Calculated properties

crystal	symmetry	functional	theoretical band gap [eV]
monoclinic InClBr2	C2, monoclinic	HSE06+D3	4.01